At the DFT (r2SCAN) level, Th2O2Se (P-3m1) shows a K0 of 132 GPa. According to DFT (r2SCAN), AcW4Mo2N9 (Cmcm) has a K0 of 226 GPa. According to r2SCAN+U, Ni7CrNb16O48 (C2) has a K0 of 161 GPa. At the r2SCAN+rVV10 level, SrNiCu (P-3m1) shows a K0 of 39 GPa. According to DFT (r2SCAN), TiCoGa5 (I4/mmm) has a K0 of 114 GPa. At the r2SCAN+U level, Bi2Mg7O10 (P21) shows a K0 of 95 GPa. At the r2SCAN+rVV10 level, Na12(CN2)5 (C2/m) shows a K0 of 39 GPa. According to DFT (r2SCAN), LaAlSi2S6 (R3) has a K0 of 26 GPa.